Task: estimate the r²SCAN+rVV10//rev-vdW-DF2 result for HCOOH* → HCOO* + H*, Ir(111), 2.5 Me-amd nm⁻² precoverage (1.61 nm² cell, Me-amd: N,N'-dimethylacetamidinate) (remark: the same calculation in rev-vdW-DF2 missed its lab check on clean surfaces' barriers; the barrier may be too high, as the path starts above the reactants' lowest state; it binds differently on the clean surface; the clean surface's cell may differ in width).
Answer: energy of the transition state less that on the clean surface, both relative to the gas -0.10 eV

Task: estimate the rev-vdW-DF2 result for the reaction HCHO* → HCO* + H* on Mo(110) precovered with 1.7 C6H6 per nm² (1.75 nm² cell) (remark: this method missed its lab check on clean surfaces' barriers; the clean surface's cell may differ in width).
Answer: energy of the transition state less that on the clean surface, both relative to the gas -0.03 eV

Task: estimate the RPBE//rev-vdW-DF2 result for H elimination from adsorbed Rh(hfac)(CO)2, Rh(hfac)(CO)2* → Rh(CF3C(O)CC(CF3)O)(CO)2* + H*, on Rh(211) at an Si precoverage of 4.5 nm⁻² (1.78 nm² cell, hfac: hexafluoroacetylacetonate) (remark: it binds differently on the clean surface).
Answer: energy of the transition state less that on the clean surface, both relative to the gas 0.35 eV

Task: estimate the r²SCAN+rVV10//rev-vdW-DF2 result for the reaction Ru(hfac)2(CO)2* → Ru(hfac)2(CO)* + CO* on Ru(0001) precovered with 15.7 Zn per nm² (1.59 nm² cell, hfac: hexafluoroacetylacetonate) (remark: the same calculation in rev-vdW-DF2 missed its lab check on clean surfaces' barriers; it binds differently on the clean surface).
Answer: energy of the transition state less that on the clean surface, both relative to the gas 4.97 eV